Calculated properties

Within HSE06 on r2SCAN geometries, one excess Mo atom in amorphous Si-rich silicon nitride (SiN) hydrogenated to 13 at.% H (most stable site in each amorphous cell, cell-averaged) (remark: not checked against measurements; the glass is a bond-switching model) is found to have a transition level ε(+2/+1) measured from the VBM of 0.54 eV and a transition level ε(+1/0) measured from the VBM of 1.24 eV. ZrO2:Be (Pca2₁, 3.12% cation-site substitution, 1.56% of O sites vacant for charge balance) ((001) film, biaxial strain ε = 0%, one quasi-random cation arrangement in a Zr31BeO63 cell) was studied in r2SCAN+rVV10 (remark: not checked against measurements), where its one third of the trace of the static dielectric tensor at fixed strain equals 26.4, its static relative permittivity εr along the film normal at constant strain equals 30.6, its ε∞ (mean) equals 4.97, its εaa(0) at fixed strain, a being the long axis equals 21.5, its static dielectric constant along b at fixed strain equals 27.1 and its static relative permittivity εr along the polar c-axis at constant strain equals 30.6.